DFT results

[r2SCAN] LaBa3O4 [C2/m], neutral O vacancy defect (next to 5 Ba and 1 La), 32-atom cell: mean outward relaxation of the nearest neighbours around the defect = 0.089 Å, maximum atomic displacement in the host lattice = 0.123 Å
[PBEsol] Co7Cr [Fm-3m], neutral antisite Co on the Cr sublattice, 32-atom cell (remark: doubtful): mean outward relaxation of the nearest neighbours around the defect = -0.001 Å, maximum atomic displacement in the host lattice = 0.003 Å
[r2SCAN] lanthanum lutetium oxide (LaLuO3) [R-3], neutral La vacancy defect, 30-atom cell: mean outward relaxation of the nearest neighbours around the defect = 0.375 Å, maximum atomic displacement in the host lattice = 0.552 Å
[r2SCAN] Sc7YN8 [Fm-3m], neutral Sc vacancy defect (site 2 of 2), 32-atom cell: mean outward relaxation of the nearest neighbours around the defect = 0.102 Å, maximum atomic displacement in the host lattice = 0.108 Å
[HSE06] Al3Ga2PAs4 [R3m], neutral antisite Al on the P sublattice, 70-atom cell: mean outward relaxation of the nearest neighbours around the defect = 0.148 Å, maximum atomic displacement in the host lattice = 0.344 Å
[r2SCAN] Al3In2Sc3N8 [P3m1], neutral In vacancy defect (site 1 of 2), 48-atom cell: mean outward relaxation of the nearest neighbours around the defect = 0.155 Å, maximum atomic displacement in the host lattice = 0.194 Å
[r2SCAN] GeSi2 [P63/mmc], neutral Si vacancy (next to 4 Si), 36-atom cell: mean outward relaxation of the nearest neighbours around the defect = -0.245 Å, maximum atomic displacement in the host lattice = 0.577 Å
[r2SCAN] InIr2Ti2 [P4/mbm], neutral Ir vacancy defect, 40-atom cell: mean outward relaxation of the nearest neighbours around the defect = -0.020 Å, maximum atomic displacement in the host lattice = 0.137 Å